Relaxed structures from a DFT study of gaseous VO(OEt)3; name: triethoxooxovanadium

They can include metastable forms and fragments. An ion may have rearranged or come apart. Learned potentials proposed many of the starting structures.

The neutral form of VO(OEt)3 (6 C, 15 H, 4 O and 1 V atoms, singlet), relaxed in ωB97X-D3(BJ):
26
pbc="F F F"
V -0.225 0.622 0.053
O 1.052 0.305 -0.789
C 0.129 -2.879 0.357
C -0.952 -2.132 -0.407
O -1.188 -0.846 0.148
H -0.14 -2.967 1.421
H 0.26 -3.892 -0.056
H 1.091 -2.349 0.278
H -1.908 -2.681 -0.367
H -0.671 -2.026 -1.47
C -1.561 1.356 -3.086
C -1.011 2.365 -2.09
O -1.131 1.89 -0.757
H -0.977 0.422 -3.052
H -1.506 1.757 -4.11
H -2.611 1.12 -2.857
H -1.571 3.314 -2.147
H 0.05 2.584 -2.304
C 1.755 -0.146 3.053
C 1.534 1.148 2.288
O 0.265 1.151 1.651
H 2.723 -0.12 3.577
H 1.755 -1.007 2.367
H 0.958 -0.296 3.797
H 2.324 1.293 1.53
H 1.558 2.014 2.971

The cation of VO(OEt)3 (6 C, 15 H, 4 O and 1 V atoms, charge +1, doublet), relaxed in ωB97X-D3(BJ):
26
pbc="F F F"
V -0.001 0.655 0.077
O 1.278 0.368 -0.744
C -0.332 -2.959 0.377
C -1.027 -2.006 -0.574
O -1.063 -0.681 -0.002
H -0.841 -2.982 1.351
H -0.349 -3.975 -0.048
H 0.72 -2.669 0.525
H -2.078 -2.288 -0.74
H -0.512 -1.947 -1.546
C -1.228 1.124 -3.001
C -1.29 2.335 -2.107
O -0.855 2.204 -0.821
H -0.195 0.752 -3.089
H -1.585 1.388 -4.007
H -1.871 0.321 -2.609
H -2.299 2.821 -2.03
H -0.719 3.227 -2.492
C 2.032 -0.142 2.971
C 1.614 1.216 2.447
O 0.401 1.095 1.67
H 2.929 -0.031 3.599
H 2.28 -0.825 2.143
H 1.235 -0.59 3.583
H 2.386 1.669 1.805
H 1.371 1.916 3.261

The anion of VO(OEt)3 (6 C, 15 H, 4 O and 1 V atoms, charge -1, doublet), relaxed in ωB97X-D3(BJ):
26
pbc="F F F"
V 1.6 -0.056 -0.088
O 3.097 0.136 -0.627
C -1.173 -2.44 -0.318
C 0.317 -2.619 -0.61
O 1.112 -1.834 0.227
H -1.461 -1.396 -0.512
H -1.79 -3.099 -0.957
H -1.389 -2.676 0.738
H 0.498 -2.373 -1.676
H 0.589 -3.689 -0.476
C -0.107 2.678 -1.445
C 0.455 1.479 -2.214
O 0.391 0.287 -1.492
H -1.159 2.495 -1.168
H -0.059 3.599 -2.053
H 0.462 2.838 -0.515
H 1.502 1.703 -2.512
H -0.121 1.362 -3.159
C -0.465 -0.056 2.933
C -0.282 0.952 1.801
O 1.044 0.978 1.35
H -1.514 -0.082 3.28
H 0.182 0.205 3.787
H -0.181 -1.059 2.579
H -0.571 1.966 2.153
H -0.977 0.7 0.974

The neutral form of VO(OEt)2 (4 C, 10 H, 3 O and 1 V atoms, doublet), relaxed in ωB97X-D3(BJ):
18
pbc="F F F"
V 0.082 0.104 -0.039
O -0.839 -1.085 0.42
C -3.012 1.003 -1.195
C -1.847 1.945 -1.449
O -0.626 1.458 -0.929
H -2.831 0.021 -1.66
H -3.94 1.421 -1.615
H -3.159 0.842 -0.116
H -1.709 2.111 -2.532
H -2.038 2.932 -0.991
C 2.231 -2.014 1.569
C 2.79 -0.723 0.994
O 1.806 0.063 0.351
H 3.031 -2.592 2.057
H 1.785 -2.636 0.777
H 1.447 -1.805 2.314
H 3.245 -0.108 1.79
H 3.583 -0.938 0.256

The cation of VO(OEt)2 (4 C, 10 H, 3 O and 1 V atoms, charge +1, singlet), relaxed in ωB97X-D3(BJ):
18
pbc="F F F"
V -0.466 0.303 0.978
O -1.071 -0.978 0.389
C -2.225 1.031 -1.851
C -1.45 2.131 -1.166
O -0.779 1.675 0.041
H -1.566 0.211 -2.176
H -2.707 1.449 -2.748
H -3.016 0.623 -1.204
H -0.65 2.547 -1.798
H -2.093 2.958 -0.83
C 1.823 -2.227 1.073
C 2.239 -0.843 1.513
O 1.149 0.117 1.445
H 2.693 -2.896 1.155
H 1.489 -2.237 0.024
H 1.024 -2.636 1.71
H 2.571 -0.812 2.562
H 3.035 -0.417 0.884

The anion of VO(OEt)2 (4 C, 10 H, 3 O and 1 V atoms, charge -1, triplet), relaxed in ωB97X-D3(BJ):
18
pbc="F F F"
V 0.127 -0.283 -0.446
O -0.753 -1.623 -0.161
C -2.999 0.939 -1.598
C -1.92 1.828 -0.974
O -0.643 1.315 -1.143
H -2.822 0.832 -2.682
H -4.01 1.361 -1.446
H -2.957 -0.067 -1.149
H -1.984 2.842 -1.432
H -2.167 1.969 0.104
C 2.226 -1.371 2.048
C 2.828 -0.935 0.709
O 1.979 -0.129 -0.03
H 2.924 -2.016 2.614
H 1.289 -1.925 1.874
H 1.988 -0.487 2.664
H 3.784 -0.397 0.907
H 3.109 -1.852 0.141
